| Compound | Space group | System | Functional | Remark | Result |
|---|---|---|---|---|---|
| the aqueous cleavage of the Zn-S bond of Zn(OH)(H2O)2-SH (a cluster model of ZnS) by OH⁻ | - | 3 further explicit waters, etchant at 1 mol/L, hydrolysis | PBE0-D3(BJ)/SMD//B3LYP-D4 | this method missed its lab check; includes the metal's uptake of water; the metal may hold too few waters | Gibbs energy of the reactant complex relative to the separated reactants (25 °C) -32.7 kJ/mol; Gibbs energy of the transition state relative to the separated reactants (Zn-O forms and Zn-S breaks, 25 °C) 27.9 kJ/mol; Gibbs energy of the product complex relative to the separated reactants (25 °C) 12.2 kJ/mol |
| TiSi2 | Cmcm | diffusion of interstitial tungsten, lattice constants a < c < b | RPBE on r²SCAN geometries | not checked against measurements | migration barrier (along [100]) 2.12 eV; migration barrier (within the (010) plane) 2.13 eV; upper bound on the migration barrier (in all three dimensions) 3.27 eV; solution energy at the highest saddle (against bulk W) 6.10 eV |
| lone Ti atom adsorbed on Au(111) with both in-plane lattice constants expanded by 1.5% | - | - | RPBE | not checked against measurements | hopping diffusion barrier in the easiest direction 0.071 eV; barrier for exchange with a surface atom 0.075 eV |
| a 3-atom Ni cluster on θ-TaN(0001), with a full layer of NH in the places of the next N | - | unreacted with the surface | r²SCAN+rVV10 | this method missed its lab check; rests on an intact structure that is metastable against reacting with the surface; the program warned about an electronic state; the slab's magnetism may be an artefact; an idealized termination | energy of the heaped or upright form less the flat-lying form 1.13 eV |
| otherwise H-saturated Si(110) | - | reaction Cl* + H* → HCl(g) (recombinative desorption) at two top atoms that face each other across a trough (Ge-Cl and Ge-H), periodic surface cell, 1.25 nm² | HSE06-D3(BJ)//r²SCAN+rVV10 | not checked against measurements | reaction energy (to the separated products) 2.45 eV |
| GaAlSb2 | P-4m2 | substitutional titanium impurity at the gallium site (TiGa), ordered phase of the alloy, optimal growth conditions for incorporation, chemical potentials of -1.04 eV (Ti) and -0.25 eV (Ga) relative to their elemental references | r²SCAN+rVV10 with HSE06 band edges | the defect may not keep this charge in a larger cell; not checked against measurements | formation energy with Fermi level at valence band top (charge -2) 4.53 eV |
| SiO2(101) (α-cristobalite, 4.9 single silanols/nm²) | - | band of the Si-O stretch of OH bonded to Si (2 modes per cell) at the reacting site before the step Hf-O-H* + GaMe3 → Hf-O-GaMe2* + CH4 (earlier: HfCl4 binds at O-H and loses Cl as HCl, then H2O replaces the grafted group's Cl with OH, releasing HCl (three times)), supercell cross-section 1.6 nm² | rev-vdW-DF2 | - | mean length of the stretching bonds 1.629 Å |
| Si(100)-(2×1), with one H on each dimer atom | - | band of the skeletal bend at C bonded to three C and Ru (mixed with the skeletal bend at Ru bonded to five C and two Si; the lower in wavenumber of 2 such; one mode per cell) at the reacting site after the step Si-H* + Ru(EtCp)(dmpd) → Si-Ru(EtCp)* + Hdmpd (dmpd = 2,4-dimethylpentadienyl), 1.2 nm² cell | PBEsol | not checked against measurements; the product may have lower forms; rough, from few k-points | infrared intensity (per cell, summed over both in-plane directions) 6.3 km/mol |
| (111) face of β-PbF2 | - | ligand transfer F* + AlCl(CH3)2 → Cl* + AlF(CH3)2, which hands Cl to a top Pb atom (originally bonded to 7 F), 1.35 nm^2 surface supercell | ωB97M-V//r²SCAN+rVV10 | not checked against measurements | energy of the most strongly bound state found (relative to the separated reactants) -2.46 eV |
| rutile TiO2 | - | substitutional scandium impurity at the titanium site (ScTi) | r²SCAN with HSE06 band edges | less sure for a partly filled d or f shell; the host's gap is unsure; set by a bond between the host's own atoms, which hardly bind the guest; this method missed its lab check | transition level above valence band (+1/-1) 0.14 eV |
| WSi2 | I4/mmm | Cd dissolved, chemical potentials bounded by the elemental phases or spontaneous vacancy formation, competing compounds not considered | r2SCAN | this method missed its lab check; may not be converged with the cell's size; this route is in doubt | equilibrium activation energy of diffusion by Si vacancies, from its most stable site (W-rich) 2.50 eV; equilibrium activation energy of diffusion by Si vacancies, from its most stable site (Si-rich) 2.97 eV |
| Al diffusion along the Σ13 (510)[001] symmetric tilt grain boundary in bcc Mo | - | - | RPBE | the same calculation in r2SCAN missed its lab check | migration barrier of the pair of substitutional Al and a vacancy on Mo sites (along [1-50]) 2.95 eV; migration barrier of the Al interstitial or interstitialcy (along [001]) 1.68 eV |
| Si-Ge bond breaking by HF2⁻(aq) in SiGe modeled as a SiH2(GeH3)-GeH3 cluster | - | plus 6 explicit H2O, etchant conc. 1 M, proceeding associatively | B3LYP-D4/C-PCM | this method missed its lab check; rough, as its top isn't a saddle; ωB97M-V's barriers for Ge and SiGe are far above those from measured etch rates | Gibbs energy rise at 25 °C (between the two points that set ωB97M-V's barrier) 101.4 kJ/mol |
| C on Ga's site with added H near the interface of Si3N4 on the polar faces of GaN | - | 0.5 Å deep in GaN, interface 1, Ga-face (0001) GaN/Si3N4 | r2SCAN | one site in one model; not checked against measurements | binding energy (positive if bound) relative to interstitial H 4.9 Å into the GaN (Fermi level at the VBM of GaN) 1.31 eV; binding energy (positive if bound) relative to interstitial H 4.9 Å into the GaN (Fermi level at mid-gap of GaN) 1.31 eV |
| Me-amd/Ni2Al3(10-11) (Al-terminated) | - | 1.93 nm² cell, Me-amd: N,N'-dimethylacetamidinate | r²SCAN+rVV10//rev-vdW-DF2 | not checked against measurements; a forced packing, past saturation | mean formation energy per adsorbate (4.1 per nm², against CH4(g), NH3(g) and H2(g)) 3.39 eV |
| amorphous oxide of Ga and Zn in the atomic ratio 5:1 | - | O atom (bonded to 3 Ga at 1.82 to 1.90 Å), pristine, quenched model 6 | r²SCAN with semicore states | such values missed their lab check; a learned potential made the glass | quadrupole coupling C_Q of ¹⁷O 5.11 MHz |
| ruthenium(0001) carrying a quarter monolayer of oxygen in hcp hollows, (2×2) | - | band of the symmetric Ru-O stretch of O bonded to Al and three Ru (one mode per cell) at the reacting site after the step AlMe3 → AlMe2* + Me*, supercell cross-section 1.0 nm² | r²SCAN+rVV10 | not checked against measurements; the product may have lower forms | infrared intensity (per cell, field normal to the surface) 0.7 km/mol |
| amorphous oxide of In and Ga in the atomic ratio 1:1 | - | In atom (neighbours O at 2.11, 2.13, 2.13, 2.18, 2.31 and 2.35 Å; nearest metal Ga at 3.09 Å), pristine, quenched model 6 | r2SCAN | not checked against measurements; a learned potential made the glass | initial-state In 1s binding-energy shift (relative to its element's mean in the defect-free film) -0.31 eV |
| gas-phase oxidative addition (OA) step [Ir(acac)(CO)2] + GeH4 → [IrH(GeH3)(acac)(CO)2] | - | acac: acetylacetonate | transition-state theory with Eckart tunneling on PW6B95-D3(BJ)//ωB97X-D3(BJ) | the same calculation in ωB97M-V missed its lab check on rates; may be far slower at low pressure | log10 of the rate constant in cm³ molecule⁻¹ s⁻¹ (100 °C, high-pressure limit) -24.1; log10 of the rate constant in cm³ molecule⁻¹ s⁻¹ (200 °C, high-pressure limit) -21.8; log10 of the rate constant in cm³ molecule⁻¹ s⁻¹ (300 °C, high-pressure limit) -20.3; log10 of the rate constant in cm³ molecule⁻¹ s⁻¹ (400 °C, high-pressure limit) -19.2 |
| amorphous Al2O3 layer on beta-Ga2O3(-201) | - | O atom (bonded to 1 H at 0.97 Å and 3 Ga at 1.92 to 2.21 Å; bonded to the added H; 5.8 Å into the β-Ga2O3 from the interface) at an O vacancy with added 2 H (charge +2; 2.4 Å into the β-Ga2O3 from the interface) in a stack | r²SCAN ΔSCF on HSE06 geometries | atoms' shifts narrowly missed their lab check; one small model of the interface; the glass has partly ordered | core-level O 1s binding-energy shift (relative to the mean line inside the β-Ga2O3 without the defect) 2.71 eV |
| an O vacancy near the interface of monoclinic ZrO2(001) on amorphous SiO2 | - | 5.9 Å into the monoclinic ZrO2 from interface 2, at a site bonded to 3 Zr | HSE06 | one site in one model; this method missed its lab check | transition level above valence band of monoclinic ZrO2 (-1/-2) 5.21 eV; transition level below conduction band of monoclinic ZrO2 (-1/-2) 0.00 eV; transition level above valence band of amorphous SiO2 (-1/-2) 5.81 eV; transition level below conduction band of amorphous SiO2 (-1/-2) 1.66 eV |
| amorphous InGaZnO4 of low density (5.53 g/cm³) | - | In atom (bonded to 5 O; 3.72 Å from the defect) at an O vacancy with one H 2.6 Å away (charge -1; as H on metal; the missing O was bonded to 2 In and 1 Zn; the metals nearest to the vacant site are In at 1.5 Å, In at 1.9 Å, Zn at 3.3 Å, Zn at 3.4 Å and Zn at 3.5 Å) | HSE06 on r²SCAN geometries | such values missed their lab check, which had only other elements; a learned potential made the glass; the structure isn't a minimum in HSE06; metals trap two of the electrons, and in HSE06 such forms are almost never as stable as charge +1 | quadrupole coupling C_Q of ¹¹⁵In -196 MHz |
| S-doped InAlP2 (P4̅m2), 6.25% S_P, 1.4×10²¹ cm⁻³ | - | ordered-alloy model without spin-orbit coupling, periodic arrangement of neutral dopant atoms, undoped bulk r2SCAN cell dimensions | r2SCAN | not checked against measurements; the Fermi level is uncertain; the sampled k-points may miss some valleys | Fermi level above the conduction band edge 0.370 eV |
| wurtzite ZnO with Na on 4.17% of the cation sites and compensating vacancies on 2.08% of the O sites | - | σ = 0, Zn46Na2O47 SQS (one configuration), homogeneous P reversal, wurtzite → h-BN-like → inverted wurtzite | r2SCAN | the same calculation in r2SCAN+rVV10 missed its lab check; real films switch at far lower fields | intrinsic coercive field from the path's steepest slope (forward) 16.9 MV/cm; intrinsic coercive field from the path's steepest slope (backward) 17.3 MV/cm |